Simulation summary

With r2SCAN+rVV10, we obtain for initially bare Ge(100), with buckled dimers (p(2×2)), after adsorbing 3.1 O per nm² (1.28 nm² cell) (remark: a rebuilt layer, which a real surface needn't reach; from a provisional projection) a mean ICOHP of the intact Ge–Ge back bonds before modification, for surface Ge bonded to 1 O of the added atoms of -4.85 eV and a final-state average ICOHP of the unbroken back bonds to Ge of surface Ge atoms having 1 added O neighbours of -4.84 eV.